Simulation summary

the dissociation of adsorbed Si₂H₆ into adsorbed SiH₃SiH₂ and H on Cl-precovered Mo(110) (5.3 Cl atoms per nm²) (supercell area of 1.12 nm²) was studied in harmonic transition-state theory on rev-vdW-DF2 (remark: this method missed its lab check on clean surfaces' barriers; an adsorbate has partly split; it may split as it lands), where its log₁₀ of the forward rate constant kf (s⁻¹) at 200 °C equals 13.0, its log₁₀ of the forward rate constant kf (s⁻¹) at 300 °C equals 13.1 and its log₁₀ of the forward rate constant kf (s⁻¹) at 400 °C equals 13.1.
the reaction Ru(PhEt)* + O* → Ru(cyclo[C(CHCH3)CHCHCHCHCH])* + OH* on Ru(0001) (PhEt: ethylbenzene) was studied in harmonic transition-state theory on RPBE//rev-vdW-DF2 (remark: the barrier may be too low, as DFT didn't follow the whole path), where its log10(kf/s⁻¹) at 200 °C, per site at unit coverages equals -0.9, its log10(kf/s⁻¹) at 300 °C, per site at unit coverages equals 1.5, its log10(kf/s⁻¹) at 400 °C, per site at unit coverages equals 3.2 and its 300 °C reverse rate constant per site at unit coverages, log10(k/s⁻¹) equals 10.7.
the reaction Ir(CH2CHCH)(CO)3* → Ir(CO)3* + CH2CHCH* on Ir(111) was studied in harmonic transition-state theory on r2SCAN+rVV10//rev-vdW-DF2 (remark: the same calculation in rev-vdW-DF2 missed its lab check on barriers), where its log₁₀ of the forward rate constant kf (s⁻¹) at 200 °C equals 13.0, its log₁₀ of the forward rate constant kf (s⁻¹) at 300 °C equals 13.1, its log₁₀ of the forward rate constant kf (s⁻¹) at 400 °C equals 13.1 and its 300 °C reverse rate constant per site at unit coverages, log10(k/s⁻¹) equals 7.2.
Within harmonic transition-state theory on rev-vdW-DF2, the reaction Al(acac)Cl2* → AlCl2* + acac* on Al-terminated θ-CuAl2(001) (acac: acetylacetonate) (remark: this method missed its lab check on barriers; an adsorbate has partly split; DFT didn't follow the whole path) is found to have a log₁₀ of the forward rate constant kf (s⁻¹) at 200 °C of 2.7, a log₁₀ of the forward rate constant kf (s⁻¹) at 300 °C of 4.6 and a log₁₀ of the forward rate constant kf (s⁻¹) at 400 °C of 5.9.
Within harmonic transition-state theory on RPBE//rev-vdW-DF2, the reaction Rh(EtCp)* → Rh(cyclo[C(CHCH3)CHCHCHCH])* + H* on Rh(211) is found to have a log₁₀ of the forward rate constant kf (s⁻¹) at 200 °C of 8.1, a log₁₀ of the forward rate constant kf (s⁻¹) at 300 °C of 8.9, a log₁₀ of the forward rate constant kf (s⁻¹) at 400 °C of 9.6 and a 300 °C reverse rate constant per site at unit coverages, log10(k/s⁻¹) of 7.0.
the reaction Me-amd* → CH3CNCH3* + CH3N* on Al-terminated RuAl(100) (Me-amd: N,N'-dimethylacetamidinate) was studied in harmonic transition-state theory on optB88-vdW//rev-vdW-DF2 (remark: the same calculation in rev-vdW-DF2 missed its lab check on barriers), where its log₁₀ of the forward rate constant kf (s⁻¹) at 200 °C equals 1.7, its log₁₀ of the forward rate constant kf (s⁻¹) at 300 °C equals 3.6, its log₁₀ of the forward rate constant kf (s⁻¹) at 400 °C equals 4.9 and its 300 °C reverse rate constant per site at unit coverages, log10(k/s⁻¹) equals 8.1.
Within harmonic transition-state theory on rev-vdW-DF2, MoI* + H* → Mo* + HI* on the silicon-terminated (112) surface of tetragonal MoSi₂ (remark: this method missed its lab check on barriers) is found to have a log10(kf/s⁻¹) at 200 °C, per site at unit coverages of -13.2, a log10(kf/s⁻¹) at 300 °C, per site at unit coverages of -8.6, a log10(kf/s⁻¹) at 400 °C, per site at unit coverages of -5.4 and a 300 °C reverse rate constant per site at unit coverages, log10(k/s⁻¹) of 12.3.
*SiH₃Cl → *SiH₃ + *Cl on TaSi₂(101̄2) (Si-terminated) was studied in harmonic transition-state theory on rev-vdW-DF2 (remark: this method missed its lab check on barriers; it probably has a faster way to split), where its log₁₀ of the forward rate constant kf (s⁻¹) at 200 °C equals 9.9, its log₁₀ of the forward rate constant kf (s⁻¹) at 300 °C equals 10.3, its log₁₀ of the forward rate constant kf (s⁻¹) at 400 °C equals 10.7, its 300 °C reverse rate constant per site at unit coverages, log10(k/s⁻¹) equals 6.0 and its log10 of the reaction probability per incident gas molecule at 300 °C equals 0.0.
Within harmonic transition-state theory on rev-vdW-DF2, the reaction CHCHCHCHC* → CHCHCCHC* + H* on Co(0001) (remark: this method missed its lab check on barriers) is found to have a log₁₀ of the forward rate constant kf (s⁻¹) at 200 °C of 8.5, a log₁₀ of the forward rate constant kf (s⁻¹) at 300 °C of 9.3, a log₁₀ of the forward rate constant kf (s⁻¹) at 400 °C of 9.9 and a 300 °C reverse rate constant per site at unit coverages, log10(k/s⁻¹) of 8.9.
Within harmonic transition-state theory on r2SCAN+rVV10//rev-vdW-DF2, *AlH(CH₃)F → *Al(CH₃)F + *H on Al₃Ta(110) (Al-terminated) (remark: the same calculation in rev-vdW-DF2 missed its lab check on barriers) is found to have a log₁₀ of the forward rate constant kf (s⁻¹) at 200 °C of 6.5, a log₁₀ of the forward rate constant kf (s⁻¹) at 300 °C of 7.8, a log₁₀ of the forward rate constant kf (s⁻¹) at 400 °C of 8.8 and a log10 of the reaction probability per incident gas molecule at 300 °C of 0.0.